Formula, Symmetry, System, Functional, Remark, Work function [eV]
AsNbNi(001), "Pnma, orthorhombic", 3.6-Å-thick slab, PBEsol, -, 3.99
NNi2Ti6(100), "C2/m, monoclinic", 10.1-Å-thick slab, LDA, -, 4.56
Ge4Pd2Sr3, -, "(110) thin film, ~8 Å thick, indexed on the ordered crystal's axes, outermost Pd replaced by Pt", optB88-vdW, -, 3.66
C3Mo2Ta2(010), "C2/m, monoclinic", 7.7-Å-thick slab, r2SCAN, -, 3.94
PdSe2Sn(11-20), "R-3m, rhombohedral", 5.9-Å-thick slab, r2SCAN+SOC, -, 4.72
Ni3Pd(10-10), "R-3m, rhombohedral", 5.9-Å-thick slab, r2SCAN, -, 4.59
InMgSr3(010), "Cmcm, orthorhombic", 11.0-Å-thick slab, PBEsol, -, 2.56
LaScSe2(11-20), "R-3m, rhombohedral", 4.0-Å-thick slab, HSE12s, -, 2.67
BaF6Ni, -, "(11-20) thin film, ~11 Å thick, outermost F replaced by Br", HSE06, "doubtful: the run may have ended in a false, metastable or unconverged electronic or spin state", 5.83
AuPdPt4(101), "P4/mmm, tetragonal", 10.8-Å-thick slab, r2SCAN, -, 5.21
FeScZr2, -, "(001) thin film, ~8 Å thick, indexed on the ordered crystal's axes, outermost Fe replaced by Ru", PBEsol, -, 3.74
Cu2Al, -, "(001) film, about 11 Å thick", LDA, -, 4.68
AgAu4(110), "C2/m, monoclinic", 3.4-Å-thick slab, PBEsol, doubtful, 5.11
Ga3Ge2Mg3Pt(10-10), "P-62m, hexagonal", 5.8-Å-thick slab, r2SCAN+D3(BJ), -, 4.19
FeLaSi3(100), "I4mm, tetragonal", 4.1-Å-thick slab, r2SCAN, -, 3.70
Ru4V3Zn(11-20), "R-3m, rhombohedral", 4.2-Å-thick slab, WC, -, 4.47